DFT results

Within PBEsol, Ga3BN2As2 (No. 6) is found to have an E_f of -0.24 eV/atom.

Pb2Cd2S3Te (No. 99) was studied in HLE17, where its effective mass of electrons equals 0.49 m_0.